Calculated properties

| Crystal | Space group | Theory | Result |
|---|---|---|---|
| PbFCl-type lead fluoride iodide | - | DFT-r2SCAN | hole effective mass in the heaviest direction 0.90 m_e; vertical energy spacing from the valence band edge to the next band below 0.70 eV; closest approach in energy of the next band to the lowest conduction band in the vicinity of the CBM 1.62 eV; smallest separation ΔE_min to the next band for near-edge hole states 0.44 eV |
| Cs2TiO3 | Cmcm | r²SCAN+rVV10 | hole effective mass in the heaviest direction 10.16 m_e; vertical energy spacing from the valence band edge to the next band below 0.20 eV; closest approach in energy of the next band to the lowest conduction band in the vicinity of the CBM 0.28 eV; smallest separation ΔE_min to the next band for near-edge hole states 0.03 eV |
| CsInSiO₄ | Imm2 | r²SCAN+rVV10 | hole effective mass in the heaviest direction 21.04 m_e; vertical energy spacing from the valence band edge to the next band below 0.16 eV; closest approach in energy of the next band to the lowest conduction band in the vicinity of the CBM 2.31 eV; smallest separation ΔE_min to the next band for near-edge hole states 0.06 eV; magnitude of the exchange splitting of the conduction band edge 0.00 eV; depth of the highest opposite-spin valence state below the valence band maximum 0.00 eV |